compound	theory	junction shift due to drive-in [nm]	sheet resistance (Rsh) [Ω/sq]	profile slope at xj [nm/decade]	active surface doping concentration [10¹⁹ cm⁻³]
annealed Si (top layer: 20 nm, As 1×10²¹/cm³, substrate: B 1×10¹⁷/cm³, anneal: 1250 °C, 0.02 s)	VASP (r²SCAN) with the Fermi model	11.4	264	1.14	19.3
annealed Si (top layer: 20 nm, P 1×10²¹/cm³, substrate: B 1×10¹⁷/cm³, anneal: 1250 °C, 0.008 s)	VASP (r²SCAN) with the Fermi model	25.7	153	1.64	33.8
32 nm of Si with 4×10²⁰ cm⁻³ P on 4×10¹⁸ cm⁻³ In, after 0.001 s at 1200 °C	VASP (LDA)	2.76	159	0.619	33.3